Calculated properties

According to binary-encounter-Bethe (BEB) theory on Hartree-Fock orbitals with an ωB97M-V threshold, gaseous SnS (name: tin monosulfide) (remark: not checked against measurements) has an electron-impact ionization rate coefficient (Maxwellian electrons, kT = 2 eV) of 7.7e-16 m³/s, an electron-impact ionization rate coefficient (Maxwellian electrons, kT = 3 eV) of 4.9e-15 m³/s, an electron-impact ionization rate coefficient (Maxwellian electrons, kT = 5 eV) of 2.4e-14 m³/s and an electron-impact ionization rate coefficient (Maxwellian electrons, kT = 10 eV) of 9.2e-14 m³/s. At the PBE0-D3(BJ) on r2SCAN+rVV10 geometries level, the reaction Si-C + HBr → Si-Br + H-C of one molecule with one Si-C bond in amorphous Si36N22C28H54 (SiCN:H, [H] = 39 at.%) (for one representative 1.87 Å Si–C bond, attacked Si coordinated by 1 N and 3 C, leaving C by 2 H and 2 Si, at 105°, 113° and 117° to the breaking bond) (remark: the glass is a bond-switching model) shows a calculated gap of the cell at Γ (before the molecule comes) of 5.49 eV, a calculated gap of the cell at Γ (with the molecule beside it, before it reacts) of 5.50 eV and a calculated gap of the cell at Γ (in the product) of 5.69 eV. At the r2SCAN meta-GGA level, Co on Ru's site in RuAl [Pm-3m] (remark: not checked against measurements) shows a solution energy (against bulk Co and bulk Ru) of 0.40 eV. According to optB88-vdW//rev-vdW-DF2, the reaction Mo(EtCp)2* + O* → Mo(cyclo[C(CHCH3)CHCHCHCH])(EtCp)* + OH* on Mo(110) (remark: this method puts whole depositions too far uphill) has a reaction energy (each species adsorbed separately) of 0.61 eV.